Simulation summary

[PBEsol] Cr₂V₃W₇ in Immm, orthorhombic, (100)-plane biaxial strain: +3.6%, cell clamped out of plane: density of states within about 0.4 eV of the Fermi energy = 0.571 states/eV per atom, energy difference ΔE with respect to the unstrained lattice = 67.93 meV/atom, average in-plane stress (tensile positive) = 19.50 GPa
[PBEsol] HfRh₄Ta₃ in Cm, monoclinic, (001) biaxial strain, ε = +0.8%: lowest optical phonon frequency at Γ (imaginary shown as negative) = 70.60 cm⁻¹
[r²SCAN+SOC] Al₂Ir₂NiPt in P4mm, tetragonal: density of states within about 0.2 eV of the Fermi energy = 0.688 states/eV per atom
[HSE06] tetragonal KNbO₃, uniaxial strain ε = -1.5% along [001]: lowest optical phonon frequency at Γ (imaginary shown as negative) = -156.4 cm⁻¹